r2SCAN meta-GGA run on Al3CoCuHf3Rh (P-6, hexagonal), V_Hf (q = 0) center, supercell of 27 atoms finished: near-Fermi-level density of states (DOS, window half-width ≈ 0.4 eV) = 0.500 states/eV per atom
HSEsol run on Ag8AuPt2 (C2/m, monoclinic) finished: near-Fermi-level density of states (DOS, window half-width ≈ 0.4 eV) = 0.258 states/eV per atom
r2SCAN+SOC run on Hf2GeSb (P63/mmc), neutral Ge vacancy, 32-atom cell finished: near-Fermi-level density of states (DOS, window half-width ≈ 0.4 eV) = 0.483 states/eV per atom
r2SCAN meta-GGA run on D019 Fe3Sn (P63/mmc), Si substituting for Sn, 16.7% Si finished: near-Fermi-level density of states (DOS, window half-width ≈ 0.4 eV) = 0.542 states/eV per atom, spin polarization near the Fermi level = -31.35 %, total magnetic moment per cell = 47.41 Bohr magnetons, largest local magnetic moment (spin contribution) = 2.783 Bohr magnetons
optB88-vdW run on Mo3Nb4W2 (P-3m1, trigonal), Hf_Nb center (14-fold site), 1 of 16 replaced (remark: doubtful: the average over energy may be far from the value at the Fermi level itself, and can even change the other way) finished: near-Fermi-level density of states (DOS, window half-width ≈ 0.4 eV) = 0.613 states/eV per atom
TPSS run on Mo5N4Ti2V (Pmm2, orthorhombic) finished: near-Fermi-level density of states (DOS, window half-width ≈ 0.4 eV) = 0.557 states/eV per atom
HSE12 run on Ga2LaPd5Y (P4/mmm, tetragonal), Pb_Ga center, 1 of 8 replaced finished: near-Fermi-level density of states (DOS, window half-width ≈ 0.4 eV) = 0.353 states/eV per atom
DFT (PBEsol) run on Si3Y4Zr (P-31m, trigonal), Hf_Zr center, 1 of 4 replaced finished: near-Fermi-level density of states (DOS, window half-width ≈ 0.4 eV) = 0.774 states/eV per atom
r2SCAN meta-GGA run on As2Bi2La6PSb (C2/m, monoclinic) finished: near-Fermi-level density of states (DOS, window half-width ≈ 0.4 eV) = 0.147 states/eV per atom, ΔE_mix vs. C2/m La6As2SbBi3 and C2/m La6As2SbP3 = 11.32 meV/atom
DFT-LDA run on C3MoNbW (Pm, monoclinic) finished: near-Fermi-level density of states (DOS, window half-width ≈ 0.4 eV) = 0.465 states/eV per atom
HSE06 hybrid DFT run on AlLa3S7Ti (P6_3, hexagonal), Sn_Al center, 1 of 4 replaced finished: near-Fermi-level density of states (DOS, window half-width ≈ 0.4 eV) = 0.036 states/eV per atom, spin polarization near the Fermi level = 99.08 %, total magnetic moment per cell = 9 Bohr magnetons, largest local magnetic moment (spin contribution) = 1.582 Bohr magnetons
OFR2 run on MgLa4Zn (P4/mmm), neutral Mg-on-Zn antisite, 24-atom cell finished: near-Fermi-level density of states (DOS, window half-width ≈ 0.4 eV) = 1.242 states/eV per atom